Computed values

At the transition-state theory on optB88-vdW//r2SCAN+rVV10 level, the reaction O-H* + B2H6 → O-BH2* + BH3* + H2 (with further changes of bonds) on methyl-functionalized amorphous SiO2 (model of SiOCH) with 2.8 Si-CH3/nm² and 1.4 OH/nm² (1.45 nm² surface unit cell, gas-phase pressure of 10 Pa) (remark: r2SCAN+rVV10 missed its lab check on sticking probabilities; one patch of a glass that a learned potential made; other bonds change too; the slab may have a lower form) shows an activation energy for reaction out of the adsorbed state from the Arrhenius equation at 250 °C of 1.15 eV, a log10 of the first-order rate constant for reaction of the adsorbed species, in s⁻¹, at 250 °C of 0.6, a log k_b (base 10, backward reaction, s⁻¹) at 250 °C of 2.6 and a log10 of the reactive uptake coefficient at 250 °C of -9.9.
According to transition-state theory on rev-vdW-DF2//r2SCAN+rVV10, the reaction Hf(NMe2)4 → C8H23HfN4* + H* (by C-H scission; Hf(NMe2)4 = tetrakis(dimethylamido)hafnium) at a full inhibitor layer of methanesulfonic acid (bound by MeSO3H → CH3SO3* + ½ H2; 6.1 per nm²), less one molecule per cell, on bare W(110) (1.48 nm² cell, gas at 10 Pa) (remark: not checked against measurements; a lower path may exist; an unconfirmed saddle; its electronic state is in doubt; the inhibitors move aside, over an unknown barrier; with estimated vibrations) has an activation energy for reaction out of the adsorbed state from the Arrhenius equation at 250 °C of 1.61 eV and a log10 of the first-order rate constant for reaction of the adsorbed species, in s⁻¹, at 250 °C of -7.0.
At the transition-state theory on optB88-vdW//r2SCAN+rVV10 level, the reaction O-H* + MoCl5 → O-MoCl4* + HCl at a full inhibitor layer of butylphosphonic acid (bound by BuPO3H2 + OH* → PC4H10O3* + H2O; 3.3 per nm²) on amorphous HfO2 with 6.7×10¹⁴ OH/cm² (1.19 nm² surface unit cell, gas-phase pressure of 10 Pa) (remark: not checked against measurements; a higher saddle may lie on the way; an unconfirmed saddle; one patch of a glass that a learned potential made; with estimated vibrations) shows an activation energy for reaction out of the adsorbed state from the Arrhenius equation at 400 °C of 0.86 eV, a log10 of the first-order rate constant for reaction of the adsorbed species, in s⁻¹, at 400 °C of 5.4, a log k_b (base 10, backward reaction, s⁻¹) at 400 °C of 9.3 and a log10 of the reactive uptake coefficient at 400 °C of -6.6.
According to transition-state theory on optB88-vdW//r2SCAN+rVV10, the reaction [C5H7O2]* + HfI4 → I* + [C5H7O2]HfI3 at a full inhibitor layer of acetylacetone (enol) (bound by Hacac + NH2* → C5H7O2* + NH3; 3.4 per nm²) on amorphous Si3N4, surface groups: 4.3 NH2/nm² + 4.3 NH/nm² (1.16 nm² surface unit cell, gas-phase pressure of 10 Pa) (remark: not checked against measurements; a higher saddle may lie on the way; its edge-sharing tetrahedra may be unusually reactive; one patch of a glass that a learned potential made; the slab has a lower form; with estimated vibrations) has an activation energy for reaction out of the adsorbed state from the Arrhenius equation at 250 °C of 3.83 eV, a log10 of the first-order rate constant for reaction of the adsorbed species, in s⁻¹, at 250 °C of -23.8, a log k_b (base 10, backward reaction, s⁻¹) at 250 °C of -15.9 and a log10 of the reactive uptake coefficient at 250 °C of -29.1.
According to transition-state theory on r2SCAN+rVV10, the reaction HfCl4 → HfCl3* + Cl* at a full inhibitor layer of diethyl sulfide (bound by Et2S → C2H5S* + C2H5*; 2.5 per nm²), less one molecule per cell, on clean (0001) surface of ruthenium (1.57 nm² surface unit cell, gas-phase pressure of 10 Pa) (remark: not checked against measurements; an unconfirmed saddle; with estimated vibrations) has an activation energy for reaction out of the adsorbed state from the Arrhenius equation at 250 °C of 0.29 eV, a log10 of the forward prefactor in s⁻¹ at 250 °C, with the adsorbed state as the initial state of 13.1, a log10 of the first-order rate constant for reaction of the adsorbed species, in s⁻¹, at 250 °C of 10.3, a log k_b (base 10, backward reaction, s⁻¹) at 250 °C of 9.3 and a log10 of the forward turnover frequency in s⁻¹ at 250 °C, neglecting the reverse reaction of 4.1.
At the transition-state theory on rev-vdW-DF2//r2SCAN+rVV10 level, the reaction [C2H3O2]* + Mo(CO)6 → [C2H3O2]Mo(CO)5* + CO at a full inhibitor layer of acetic acid (bound by AcOH + OH* → C2H3O2* + H2O; 5.4 per nm²), less one molecule per cell, on amorphous Al2O3 with 7.2×10¹⁴ OH/cm² (1.11 nm² surface unit cell, gas-phase pressure of 10 Pa) (remark: not checked against measurements; one patch of a glass that a learned potential made; the reference layer relaxed to a lower form; the slab has a lower form; with estimated vibrations) shows an activation energy for reaction out of the adsorbed state from the Arrhenius equation at 250 °C of 1.24 eV, a log10 of the first-order rate constant for reaction of the adsorbed species, in s⁻¹, at 250 °C of 0.3, a log k_b (base 10, backward reaction, s⁻¹) at 250 °C of 8.6 and a log10 of the reactive uptake coefficient at 250 °C of -11.8.
According to transition-state theory on optB88-vdW//r2SCAN+rVV10, the reaction HfCl4 → HfCl3* + Cl* at a full inhibitor layer of benzotriazole (bound by benzotriazole → C6H4N3* + ½ H2; 4.7 per nm²), less one molecule per cell, on clean (111) surface of copper (1.48 nm² surface unit cell, gas-phase pressure of 10 Pa) (remark: not checked against measurements; the inhibitors move aside, over an unknown barrier; with estimated vibrations) has an activation energy for reaction out of the adsorbed state from the Arrhenius equation at 250 °C of 1.44 eV, a log10 of the first-order rate constant for reaction of the adsorbed species, in s⁻¹, at 250 °C of -0.7, a log k_b (base 10, backward reaction, s⁻¹) at 250 °C of 8.9 and a log10 of the forward turnover frequency in s⁻¹ at 250 °C, neglecting the reverse reaction of -1.5.